Calculated properties

We ran r2SCAN on Ge dangling bond back-bonded to three Ge atoms, plus added NH₂, near the GeO₂/Ge(001) interface (in the germanium, 0.8 Å away from interface 1) (remark: one site in one model; shallow levels aren't counted; a lower structure may be missing) and found that its thermodynamically stable charge state across the entire band gap of Ge is 0.00 e.